NiPd$_3$Ge$_4$ [Pm, #6], pressure: 5 GPa by PBEsol → density of states within about 0.2 eV of the Fermi level 0.268 states/eV per atom
ScCrGe2 [Cmcm], on the lattice of YCrGe2 by PBE → density of states within about 0.2 eV of the Fermi level 0.650 states/eV per atom, spin polarisation near the Fermi level -1.07 %, largest spin moment on one atom 2.300 μB
ordered Zr$_{0.5}$Ti$_{0.5}$N [R$\bar{3}$m, #166], +1.6% biaxial strain parallel to (0001) by PBEsol → density of states within about 0.2 eV of the Fermi level 0.394 states/eV per atom, energy relative to the unstrained cell 7.674 meV/atom, mean in-plane stress, positive in tension 7.244 GPa
Ge$_2$InGaTe$_5$ [P3m1, #156] by LDA → density of states within about 0.2 eV of the Fermi level 0.365 states/eV per atom